amorphous In2O3, In atom (bonded to 6 O; 2.71 Å from the defect) at interstitial H (charge +1; as a hydroxyl; nearest metals In at 2.7 Å, In at 2.7 Å, In at 2.8 Å, In at 3.1 Å and In at 3.3 Å); HSE06 on r2SCAN geometries (remark: such values missed their lab check, which had only other elements; a learned potential made the glass; includes a lasting rearrangement of the glass); ¹¹⁵In quadrupolar coupling constant C_Q -126 MHz
InGaZnO4 in the amorphous state, In atom (bonded to 5 O; 3.45 Å from the defect) at an O vacancy (charge 0; the missing O was bonded to 2 Ga and 1 Zn; nearest metals Ga at 1.4 Å, Ga at 1.5 Å, Zn at 2.8 Å, In at 2.9 Å and In at 3.4 Å); LAK on r2SCAN geometries (remark: such values missed their lab check, which had only other elements; a learned potential made the glass; includes a lasting rearrangement of the glass); ¹¹⁵In quadrupolar coupling constant C_Q -129 MHz
amorphous phase of In-Ga-Zn-O with 5:1:6 cation stoichiometry, In atom (bonded to 6 O; 2.58 Å from the defect) at interstitial H (charge +1; as a hydroxyl; nearest metals Zn at 2.2 Å, Zn at 2.5 Å, In at 2.6 Å, In at 2.7 Å and Ga at 2.9 Å); DFT-r2SCAN (remark: such values missed their lab check, which had only other elements; a learned potential made the glass); ¹¹⁵In quadrupolar coupling constant C_Q -188 MHz; electric field gradient asymmetry parameter 0.31
amorphous In-Zn mixed oxide with a molar In-to-Zn ratio of 5:1, In atom (bonded to 5 O; 3.58 Å from the defect) at an O vacancy holding one H (charge +1; as H on metal; the missing O was bonded to 1 In and 2 Zn; nearest metals In at 1.8 Å, Zn at 2.1 Å, Zn at 2.7 Å, In at 3.6 Å and In at 3.6 Å); HSE06 on r2SCAN geometries (remark: such values missed their lab check, which had only other elements; a learned potential made the glass); ¹¹⁵In quadrupolar coupling constant C_Q -70 MHz
amorphous phase of In-Ga-Zn-O with 1:1:2 cation stoichiometry, In atom (bonded to 5 O at 2.09 to 2.16 Å), defect-free, quenched sample 4; HSE06 on r2SCAN geometries (remark: such values missed their lab check, which had only other elements; a learned potential made the glass); ¹¹⁵In quadrupolar coupling constant C_Q 313 MHz
amorphous phase of In-Ga-Zn-O with 2:1:1 cation stoichiometry, In atom (bonded to 6 O; 2.62 Å from the defect) at interstitial H (charge +1; as a hydroxyl; nearest metals In at 2.6 Å, In at 2.7 Å, In at 2.7 Å, Zn at 2.8 Å and Ga at 3.2 Å); DFT-r2SCAN (remark: such values missed their lab check, which had only other elements; a learned potential made the glass); ¹¹⁵In quadrupolar coupling constant C_Q 143 MHz; electric field gradient asymmetry parameter 0.80
amorphous In-Ga mixed oxide with a molar In-to-Ga ratio of 3:1, In atom (bonded to 6 O; 3.54 Å from the defect) at an O vacancy (charge 0; the missing O was bonded to 1 In and 2 Ga; nearest metals Ga at 2.0 Å, In at 2.0 Å, Ga at 2.7 Å, Ga at 3.2 Å and In at 3.5 Å); HSE06 on r2SCAN geometries (remark: such values missed their lab check, which had only other elements; a learned potential made the glass); ¹¹⁵In quadrupolar coupling constant C_Q 198 MHz
amorphous phase of In-Ga-Zn-O with 5:1:3 cation stoichiometry, In atom (bonded to 5 O; to 6 O without the defect; 2.68 Å from the defect) at an O vacancy (charge +2; the missing O was bonded to 2 In and 2 Zn; nearest metals In at 2.4 Å, Zn at 2.5 Å, Zn at 2.5 Å, In at 2.7 Å and Zn at 3.0 Å); HSE06 on r2SCAN geometries (remark: such values missed their lab check, which had only other elements; a learned potential made the glass); ¹¹⁵In quadrupolar coupling constant C_Q 212 MHz
amorphous In-Ga-Zn oxide (In:Ga:Zn = 10:1:1), In atom (bonded to 6 O; 3.91 Å from the defect) at interstitial H (charge +1; as a hydroxyl; nearest metals In at 2.5 Å, In at 2.7 Å, Ga at 2.7 Å, In at 2.8 Å and In at 2.9 Å); LAK on r2SCAN geometries (remark: such values missed their lab check, which had only other elements; a learned potential made the glass; includes a lasting rearrangement of the glass); ¹¹⁵In quadrupolar coupling constant C_Q 141 MHz
amorphous In-Ga mixed oxide with a molar In-to-Ga ratio of 1:1, In atom (bonded to 5 O; 3.21 Å from the defect) at interstitial H (charge +1; as a hydroxyl; nearest metals Ga at 2.4 Å, In at 2.6 Å, In at 2.6 Å, In at 2.9 Å and In at 3.2 Å); DFT-r2SCAN (remark: such values missed their lab check, which had only other elements; a learned potential made the glass); ¹¹⁵In quadrupolar coupling constant C_Q -174 MHz; electric field gradient asymmetry parameter 0.76
amorphous phase of In-Ga-Zn-O with 2:2:1 cation stoichiometry, In atom (bonded to 6 O at 2.09 to 2.33 Å), defect-free, quenched sample 3; r2SCAN with semicore states (remark: such values missed their lab check, which had only other elements; a learned potential made the glass); ¹¹⁵In quadrupolar coupling constant C_Q -157 MHz
amorphous phase of In-Ga-Zn-O with 3:1:1 cation stoichiometry, In atom (bonded to 5 O; to 6 O without the defect; 2.66 Å from the defect) (the lower in coupling of 2 such) at an O vacancy (charge +2; the missing O was bonded to 4 In; nearest metals In at 2.4 Å, Ga at 2.4 Å, In at 2.6 Å, In at 2.7 Å and In at 2.7 Å); HSE06 on r2SCAN geometries (remark: such values missed their lab check, which had only other elements; a learned potential made the glass; the structure isn't a minimum in HSE06); ¹¹⁵In quadrupolar coupling constant C_Q 157 MHz
amorphous In-Zn oxide (In:Zn = 1:1), In atom (bonded to 6 O at 2.14 to 2.32 Å), defect-free, quenched sample 1; HSE06 on r2SCAN geometries (remark: such values missed their lab check, which had only other elements; a learned potential made the glass); ¹¹⁵In quadrupolar coupling constant C_Q 25 MHz
amorphous In-Ga-Zn oxide (In:Ga:Zn = 4:2:3), In atom (bonded to 5 O; 3.43 Å from the defect) at an O vacancy holding one H (charge -1; as H on metal; the missing O was bonded to 2 In and 1 Zn; nearest metals In at 1.7 Å, In at 2.1 Å, Zn at 2.1 Å, In at 3.4 Å and In at 3.5 Å); LAK on r2SCAN geometries (remark: such values missed their lab check, which had only other elements; a learned potential made the glass; metals trap two of the electrons, and in HSE06 such forms are almost never as stable as charge +1); ¹¹⁵In quadrupolar coupling constant C_Q 177 MHz
amorphous phase of In-Ga-Zn-O with 4:1:1 cation stoichiometry, In atom (bonded to 6 O; 3.96 Å from the defect) at interstitial H (charge -1; as a hydroxyl; nearest metals In at 2.5 Å, Zn at 2.6 Å, In at 2.7 Å, In at 2.7 Å and In at 3.0 Å); HSE06 on r2SCAN geometries (remark: such values missed their lab check, which had only other elements; a learned potential made the glass; it may ionize in a larger cell; metals trap two of the electrons, and in HSE06 such forms are almost never as stable as charge +1; the sign means little, as η is near 1); ¹¹⁵In quadrupolar coupling constant C_Q 145 MHz
amorphous phase of In-Ga-Zn-O with 1:2:1 cation stoichiometry, In atom (bonded to 6 O; 3.43 Å from the defect) at interstitial H (charge -1; as H on metal; nearest metals Zn at 1.7 Å, In at 2.0 Å, In at 2.6 Å, Zn at 3.0 Å and Ga at 3.1 Å); LAK on r2SCAN geometries (remark: such values missed their lab check, which had only other elements; a learned potential made the glass; usually not the lowest form at this charge); ¹¹⁵In quadrupolar coupling constant C_Q -264 MHz